{"formula": "orthorhombic Sc5Re2C7 (scandium rhenium carbide)", "sg": "#65", "case": "DFT-r2SCAN optimised structure, c0 < a0 < b0", "xc": "r2SCAN + spin-orbit coupling", "Sharvin conductance per unit area through the (001) plane [×10¹⁵ S/m²]": 0.262, "Sharvin conductance per unit area through the (100) plane [×10¹⁵ S/m²]": 0.352, "Sharvin conductance per unit area through the (010) plane [×10¹⁵ S/m²]": 0.0831, "Sharvin conductance per unit area through the (110) plane [×10¹⁵ S/m²]": 0.310, "Sharvin conductance per unit area through the (101) plane [×10¹⁵ S/m²]": 0.290, "Sharvin conductance per unit area through the (011) plane [×10¹⁵ S/m²]": 0.258}
{"formula": "fcc Pb", "case": "DFT-r2SCAN optimised crystal structure", "xc": "LAK", "Sharvin conductance per unit area through the (001) plane [×10¹⁵ S/m²]": 0.950, "Sharvin conductance per unit area through the (110) plane [×10¹⁵ S/m²]": 0.860, "Sharvin conductance per unit area through the (111) plane [×10¹⁵ S/m²]": 0.907}
{"formula": "Cu2SnTe3", "sg": "Imm2", "case": "r2SCAN structure, axes a < c < b", "xc": "DFT-PBEsol", "remark": "without dispersion, so weakly bound layers or chains may lie too far apart; it has a gap, or nearly one, in some functional, so may be no metal", "Sharvin conductance per unit area through the (111) plane [×10¹⁵ S/m²]": 0.0619}
{"formula": "CsCl-type ScPd", "case": "DFT-r2SCAN optimised crystal structure", "xc": "DFT-PBEsol", "Sharvin conductance per unit area through the (001) plane [×10¹⁵ S/m²]": 0.854, "Sharvin conductance per unit area through the (110) plane [×10¹⁵ S/m²]": 0.967, "Sharvin conductance per unit area through the (111) plane [×10¹⁵ S/m²]": 1.02}
{"formula": "SrAu3In3", "sg": "Pmmn", "case": "r2SCAN structure, axes a < b < c", "xc": "DFT-PBEsol", "Sharvin conductance per unit area through the (111) plane [×10¹⁵ S/m²]": 0.454}
{"formula": "Heusler Rh2CuSn", "sg": "Fm-3m", "xc": "DFT-HSE06", "remark": "not checked against measurements", "Sharvin conductance per unit area through the (001) plane [×10¹⁵ S/m²]": 0.597, "Sharvin conductance per unit area through the (110) plane [×10¹⁵ S/m²]": 0.556, "Sharvin conductance per unit area through the (111) plane [×10¹⁵ S/m²]": 0.573, "ballistic conductance per area, mean over all planes [×10¹⁵ S/m²]": 0.574}
{"formula": "cubic intermetallic HfSn", "sg": "#198", "case": "DFT-r2SCAN optimised crystal structure", "xc": "DFT-PBEsol", "remark": "the lattice has imaginary phonons at 295 K in one or more functionals", "Sharvin conductance per unit area through the (001) plane [×10¹⁵ S/m²]": 0.479, "Sharvin conductance per unit area through the (110) plane [×10¹⁵ S/m²]": 0.475, "Sharvin conductance per unit area through the (111) plane [×10¹⁵ S/m²]": 0.482}
{"formula": "orthorhombic YNiC2 (yttrium nickel carbide)", "sg": "#38", "case": "r2SCAN-optimized geometry with lattice parameters a < b < c", "xc": "DFT-PBEsol", "remark": "the lattice has imaginary phonons at 295 K in one or more functionals", "Sharvin conductance per unit area through the (111) plane [×10¹⁵ S/m²]": 0.423}
{"formula": "YNiIn2", "sg": "Cmcm", "case": "r2SCAN structure, axes a < c < b", "xc": "DFT-HSE06", "Sharvin conductance per unit area through the (111) plane [×10¹⁵ S/m²]": 0.433}
{"formula": "NbPSe", "sg": "Immm", "case": "r2SCAN structure, axes a < b < c", "xc": "DFT-r2SCAN", "Sharvin conductance per unit area through the (111) plane [×10¹⁵ S/m²]": 0.347}
{"formula": "orthorhombic ScGe2 (scandium germanide)", "sg": "#63", "xc": "DFT-HSE06", "remark": "not checked against measurements", "Sharvin conductance per unit area through the (111) plane [×10¹⁵ S/m²]": 0.626, "ballistic conductance per area, mean over all planes [×10¹⁵ S/m²]": 0.585}
{"formula": "orthorhombic intermetallic CaPdCd2", "sg": "#62", "case": "DFT-r2SCAN optimised structure, c0 < a0 < b0", "xc": "DFT-HSE06", "Sharvin conductance per unit area through the (001) plane [×10¹⁵ S/m²]": 0.427, "Sharvin conductance per unit area through the (100) plane [×10¹⁵ S/m²]": 0.461, "Sharvin conductance per unit area through the (010) plane [×10¹⁵ S/m²]": 0.514, "Sharvin conductance per unit area through the (110) plane [×10¹⁵ S/m²]": 0.501, "Sharvin conductance per unit area through the (101) plane [×10¹⁵ S/m²]": 0.441, "Sharvin conductance per unit area through the (011) plane [×10¹⁵ S/m²]": 0.450}
{"formula": "tetragonal ordered PtCd0.5Zn0.5", "sg": "#123", "xc": "DFT-r2SCAN", "remark": "not checked against measurements", "Sharvin conductance per unit area through the (001) plane [×10¹⁵ S/m²]": 0.735, "Sharvin conductance per unit area through the (100) plane [×10¹⁵ S/m²]": 0.643, "Sharvin conductance per unit area through the (110) plane [×10¹⁵ S/m²]": 0.582, "Sharvin conductance per unit area through the (101) plane [×10¹⁵ S/m²]": 0.629, "Sharvin conductance per unit area through the (111) plane [×10¹⁵ S/m²]": 0.603, "ballistic conductance per area, mean over all planes [×10¹⁵ S/m²]": 0.646}
{"formula": "hexagonal intermetallic LaNiZn", "sg": "#189", "case": "DFT-r2SCAN optimised crystal structure", "xc": "r2SCAN + spin-orbit coupling", "Sharvin conductance per unit area through the (0001) plane [×10¹⁵ S/m²]": 0.605, "Sharvin conductance per unit area through the (10-10) plane [×10¹⁵ S/m²]": 0.400, "Sharvin conductance per unit area through the (11-20) plane [×10¹⁵ S/m²]": 0.400, "Sharvin conductance per unit area through the (10-11) plane [×10¹⁵ S/m²]": 0.582}
{"formula": "CaCu5-type SrCu5", "xc": "RPBE", "remark": "not checked against measurements", "Sharvin conductance per unit area through the (0001) plane [×10¹⁵ S/m²]": 0.822, "Sharvin conductance per unit area through the (10-10) plane [×10¹⁵ S/m²]": 0.530, "Sharvin conductance per unit area through the (11-20) plane [×10¹⁵ S/m²]": 0.551, "Sharvin conductance per unit area through the (10-11) plane [×10¹⁵ S/m²]": 0.750, "ballistic conductance per area, mean over all planes [×10¹⁵ S/m²]": 0.660}
{"formula": "orthorhombic ZrSi2 (zirconium silicide)", "sg": "#63", "xc": "TASK", "remark": "not checked against measurements", "Sharvin conductance per unit area through the (111) plane [×10¹⁵ S/m²]": 0.331, "ballistic conductance per area, mean over all planes [×10¹⁵ S/m²]": 0.301}
{"formula": "orthorhombic intermetallic YPdGa", "sg": "#62", "case": "r2SCAN-optimized geometry with lattice parameters b < a < c", "xc": "DFT-PBEsol", "Sharvin conductance per unit area through the (111) plane [×10¹⁵ S/m²]": 0.514}
{"formula": "orthorhombic intermetallic Ca2Zn3Sn6", "sg": "#63", "case": "DFT-r2SCAN optimised structure, c0 < a0 < b0", "xc": "DFT-HSE06", "Sharvin conductance per unit area through the (001) plane [×10¹⁵ S/m²]": 0.255, "Sharvin conductance per unit area through the (100) plane [×10¹⁵ S/m²]": 0.247, "Sharvin conductance per unit area through the (010) plane [×10¹⁵ S/m²]": 0.149, "Sharvin conductance per unit area through the (110) plane [×10¹⁵ S/m²]": 0.245, "Sharvin conductance per unit area through the (101) plane [×10¹⁵ S/m²]": 0.249, "Sharvin conductance per unit area through the (011) plane [×10¹⁵ S/m²]": 0.252}
{"formula": "orthorhombic Re3B (rhenium boride)", "sg": "#63", "case": "r²SCAN geometry, a < c < b setting", "xc": "DFT-PBEsol", "Sharvin conductance per unit area through the (111) plane [×10¹⁵ S/m²]": 0.918}
{"formula": "hexagonal La2B3Br", "sg": "#187", "case": "DFT-r2SCAN optimised crystal structure", "xc": "DFT-PBEsol", "Sharvin conductance per unit area through the (0001) plane [×10¹⁵ S/m²]": 0.186, "Sharvin conductance per unit area through the (10-10) plane [×10¹⁵ S/m²]": 0.197, "Sharvin conductance per unit area through the (11-20) plane [×10¹⁵ S/m²]": 0.195, "Sharvin conductance per unit area through the (10-11) plane [×10¹⁵ S/m²]": 0.204}
{"formula": "tetragonal intermetallic PtTl2", "sg": "#140", "case": "DFT-r2SCAN optimised crystal structure", "xc": "DFT-HSE06", "Sharvin conductance per unit area through the (001) plane [×10¹⁵ S/m²]": 0.425, "Sharvin conductance per unit area through the (100) plane [×10¹⁵ S/m²]": 0.531, "Sharvin conductance per unit area through the (110) plane [×10¹⁵ S/m²]": 0.502, "Sharvin conductance per unit area through the (101) plane [×10¹⁵ S/m²]": 0.443, "Sharvin conductance per unit area through the (111) plane [×10¹⁵ S/m²]": 0.472}
{"formula": "hexagonal intermetallic LuAgSn", "sg": "#189", "case": "DFT-r2SCAN optimised crystal structure", "xc": "DFT-PBEsol", "Sharvin conductance per unit area through the (0001) plane [×10¹⁵ S/m²]": 0.152, "Sharvin conductance per unit area through the (10-10) plane [×10¹⁵ S/m²]": 0.0894, "Sharvin conductance per unit area through the (11-20) plane [×10¹⁵ S/m²]": 0.0872, "Sharvin conductance per unit area through the (10-11) plane [×10¹⁵ S/m²]": 0.139}
{"formula": "GaNb4S8", "sg": "F-43m", "case": "r2SCAN structure", "xc": "DFT-PBEsol", "Sharvin conductance per unit area through the (001) plane [×10¹⁵ S/m²]": 0.180, "Sharvin conductance per unit area through the (110) plane [×10¹⁵ S/m²]": 0.169, "Sharvin conductance per unit area through the (111) plane [×10¹⁵ S/m²]": 0.164}
{"formula": "C15 YPt2", "case": "DFT-r2SCAN optimised crystal structure", "xc": "DFT-HSE06", "Sharvin conductance per unit area through the (001) plane [×10¹⁵ S/m²]": 0.421, "Sharvin conductance per unit area through the (110) plane [×10¹⁵ S/m²]": 0.443, "Sharvin conductance per unit area through the (111) plane [×10¹⁵ S/m²]": 0.452}
{"formula": "tetragonal CaPt2Ge2 (calcium platinum germanide)", "sg": "#129", "xc": "DFT-HSE06", "remark": "not checked against measurements; the lattice has imaginary phonons at 295 K in one or more functionals", "Sharvin conductance per unit area through the (001) plane [×10¹⁵ S/m²]": 0.215, "Sharvin conductance per unit area through the (100) plane [×10¹⁵ S/m²]": 0.664, "Sharvin conductance per unit area through the (110) plane [×10¹⁵ S/m²]": 0.664, "Sharvin conductance per unit area through the (101) plane [×10¹⁵ S/m²]": 0.629, "Sharvin conductance per unit area through the (111) plane [×10¹⁵ S/m²]": 0.645, "ballistic conductance per area, mean over all planes [×10¹⁵ S/m²]": 0.554}
{"formula": "Ni3Sn-type LaAl3", "case": "DFT-r2SCAN optimised crystal structure", "xc": "DFT-PBEsol", "Sharvin conductance per unit area through the (0001) plane [×10¹⁵ S/m²]": 0.467, "Sharvin conductance per unit area through the (10-10) plane [×10¹⁵ S/m²]": 0.223, "Sharvin conductance per unit area through the (11-20) plane [×10¹⁵ S/m²]": 0.226, "Sharvin conductance per unit area through the (10-11) plane [×10¹⁵ S/m²]": 0.394}
{"formula": "Li2Pd", "sg": "P6/mmm", "xc": "DFT-PBEsol", "remark": "not checked against measurements; the lattice has imaginary phonons at 295 K in one or more functionals", "Sharvin conductance per unit area through the (0001) plane [×10¹⁵ S/m²]": 0.844, "Sharvin conductance per unit area through the (10-10) plane [×10¹⁵ S/m²]": 0.414, "Sharvin conductance per unit area through the (11-20) plane [×10¹⁵ S/m²]": 0.400, "Sharvin conductance per unit area through the (10-11) plane [×10¹⁵ S/m²]": 0.725, "ballistic conductance per area, mean over all planes [×10¹⁵ S/m²]": 0.594}
{"formula": "orthorhombic YWC2 (yttrium tungsten carbide)", "sg": "#62", "case": "r2SCAN-optimized geometry with lattice parameters b < a < c", "xc": "LAK", "Sharvin conductance per unit area through the (111) plane [×10¹⁵ S/m²]": 0.368}
{"formula": "low-temperature LaIr2Si2", "case": "DFT-r2SCAN optimised crystal structure", "xc": "DFT-HSE06", "Sharvin conductance per unit area through the (001) plane [×10¹⁵ S/m²]": 0.537, "Sharvin conductance per unit area through the (100) plane [×10¹⁵ S/m²]": 0.315, "Sharvin conductance per unit area through the (110) plane [×10¹⁵ S/m²]": 0.304, "Sharvin conductance per unit area through the (101) plane [×10¹⁵ S/m²]": 0.360, "Sharvin conductance per unit area through the (111) plane [×10¹⁵ S/m²]": 0.335}
{"formula": "Sc4Rh7Ge6", "sg": "Im-3m", "case": "r2SCAN structure", "xc": "LAK", "Sharvin conductance per unit area through the (001) plane [×10¹⁵ S/m²]": 0.345, "Sharvin conductance per unit area through the (110) plane [×10¹⁵ S/m²]": 0.360, "Sharvin conductance per unit area through the (111) plane [×10¹⁵ S/m²]": 0.364}
{"formula": "tetragonal intermetallic Zr5Ni4Al", "sg": "#83", "case": "DFT-r2SCAN optimised crystal structure", "xc": "DFT-PBEsol", "Sharvin conductance per unit area through the (001) plane [×10¹⁵ S/m²]": 0.484, "Sharvin conductance per unit area through the (100) plane [×10¹⁵ S/m²]": 0.312, "Sharvin conductance per unit area through the (110) plane [×10¹⁵ S/m²]": 0.318, "Sharvin conductance per unit area through the (101) plane [×10¹⁵ S/m²]": 0.468, "Sharvin conductance per unit area through the (111) plane [×10¹⁵ S/m²]": 0.453}
{"formula": "hexagonal intermetallic CaPdPb", "sg": "#189", "case": "DFT-r2SCAN optimised crystal structure", "xc": "DFT-PBEsol", "Sharvin conductance per unit area through the (0001) plane [×10¹⁵ S/m²]": 0.360, "Sharvin conductance per unit area through the (10-10) plane [×10¹⁵ S/m²]": 0.335, "Sharvin conductance per unit area through the (11-20) plane [×10¹⁵ S/m²]": 0.339, "Sharvin conductance per unit area through the (10-11) plane [×10¹⁵ S/m²]": 0.387}